1. Ag3Sn [Imm2]: HSE (remark: doubtful: it includes the strain energy of another functional's geometry) energy of formation 0.01 eV per atom [lab value: Ag3Sn (Pmmn): formation enthalpy = -16.8 kJ/mol (298 K)]